{"compound": "Sr2Pd3O8", "space_group": "C2/m", "system": "at 300 K", "method": "r2SCAN", "phonon frequency below which 50% of the heat is carried for a grain size of 100 nm [cm^-1]": 85, "phonon frequency below which 90% of the heat is carried for a grain size of 100 nm [cm^-1]": 230}
{"compound": "PtCrTaO6", "space_group": "P42nm", "method": "PBEsol+U", "elastic constant C11 [GPa]": 286, "elastic constant C12 [GPa]": 230, "elastic constant C13 [GPa]": 179, "elastic constant C33 [GPa]": 425, "elastic constant C44 [GPa]": 100, "elastic constant C66 [GPa]": 228}
{"compound": "K(NH3)2NH2", "space_group": "C2221", "method": "r2SCAN+rVV10", "rms displacement of H along the a axis at 298 K [angstrom]": 0.250, "√⟨u_b²⟩ of H at 298 K [angstrom]": 0.252, "H c-axis RMS displacement at 298 K [angstrom]": 0.238}
{"compound": "K3AsS4", "space_group": "Pnma", "method": "r2SCAN+rVV10", "NLO coefficient d_powder [pm/V]": 0.00, "maximum second-order NLO coefficient d for co-polarized fundamental and SH waves [pm/V]": 0.00}
{"compound": "C", "space_group": "R-3m", "method": "r2SCAN + SOC", "remark": "The undoped crystal's own electrons and holes change the coefficient by 10 μV/K or more up to 10²⁰ per cm³ at 300 K, up to 10²⁰ at 600 K and up to 10²⁰ at 900 K, and the second set's often at heavier doping and lower temperature too. Those values, of which some even have their sign reversed, hang on the overlap, and on giving electrons and holes the same relaxation time. r2SCAN can close a real gap. HSE06 gives these bands no gap", "S (undoped, 300 K) [uV/K]": -4, "S (undoped, 600 K) [uV/K]": -4, "S (undoped, 900 K) [uV/K]": -3}
{"compound": "Rb2Pd3S4", "space_group": "Fddd", "system": "at 300 K", "method": "r2SCAN", "lattice thermal conductivity κL in the a direction [W/(m·K)]": 2.9, "κph ∥ b [W/(m·K)]": 2.8, "κph ∥ c [W/(m·K)]": 0.31}
{"compound": "Rb8Fe2O7", "space_group": "P21/c", "method": "r2SCAN+U and HSE06", "high-frequency dielectric constant": 2.97, "lattice contribution to the static dielectric constant": 5.54, "refractive index": 1.72, "birefringence magnitude": 0.014, "reflectance R (hν < Eg)": 0.070, "electronic contribution to the polarizability [Å³ per formula unit]": 34.7}
{"compound": "Ba2(CO3)F2", "space_group": "Pbcn", "method": "r2SCAN", "mean onsite force constant of the barium atoms [N/m]": 111, "mean onsite force constant of the carbon atoms [N/m]": 864, "mean onsite force constant of the oxygen atoms [N/m]": 361, "mean onsite force constant of the fluorine atoms [N/m]": 60}
{"compound": "Ba2MoO5", "space_group": "Pna21", "method": "r2SCAN", "max. polar LO freq. [cm^-1]": 833}
{"compound": "wurtzite-stannite Ag2ZnSiS4", "method": "r2SCAN", "Fröhlich coupling constant α for electrons": 0.522, "binding energy of the electron polaron [meV]": 19, "electron polaron mass [m_0]": 0.25, "hole Fröhlich coupling constant": 1.19, "polaron binding energy Ep (holes) [meV]": 44, "hole-polaron mass m_pol [m_0]": 1.4}
{"compound": "A-type Pm2O3", "system": "at 300 K", "method": "r2SCAN", "lattice thermal conductivity κL in the a direction [W/(m·K)]": 5.8, "κph ∥ b [W/(m·K)]": 5.8, "κph ∥ c [W/(m·K)]": 5.5}
{"compound": "Ba3Bi2O6", "space_group": "I4/mmm", "system": "n-type carriers", "method": "HSE06 + SOC", "thermoelectric power at room temperature and a carrier density of 1e+18 cm⁻³ [uV/K]": -611, "thermoelectric power at room temperature and a carrier density of 1e+19 cm⁻³ [uV/K]": -413, "thermoelectric power at room temperature and a carrier density of 1e+20 cm⁻³ [uV/K]": -218, "thermoelectric power at room temperature and a carrier density of 1e+21 cm⁻³ [uV/K]": -43}
{"compound": "Hf5Al2C3", "space_group": "R-3m", "method": "r2SCAN", "remark": "without LO-TO splitting", "highest-frequency Γ mode without LO–TO splitting [cm^-1]": 625}
{"compound": "SrLa2F8", "space_group": "Cm", "method": "r2SCAN", "remark": "signs depend on the cell's orientation", "ionic contribution to the electro-optic coefficient r13 [pm/V]": 0.79, "ionic contribution to the electro-optic coefficient r11 [pm/V]": -0.69, "ionic contribution to the electro-optic coefficient r33 [pm/V]": 0.37, "ionic contribution to the electro-optic coefficient r21 [pm/V]": -0.22, "ionic contribution to the electro-optic coefficient r53 [pm/V]": 0.14, "ionic contribution to the electro-optic coefficient r42 [pm/V]": -0.11}
{"compound": "Zn2SnSiN4", "space_group": "Pmn21", "system": "n-type carriers", "method": "r2SCAN + SOC", "thermoelectric power at room temperature and a carrier density of 1e+18 cm⁻³ [uV/K]": -302, "thermoelectric power at room temperature and a carrier density of 1e+19 cm⁻³ [uV/K]": -128, "thermoelectric power at room temperature and a carrier density of 1e+20 cm⁻³ [uV/K]": -35}
{"compound": "tetradymite-type Bi2Te2Se", "space_group": "R-3m", "system": "at 300 K", "method": "r2SCAN+rVV10", "median speed of the phonons responsible for heat conduction along the hardest heat-flow direction [km/s]": 0.90, "median lifetime of heat-carrying phonons along the direction of lowest thermal conductivity [ps]": 88}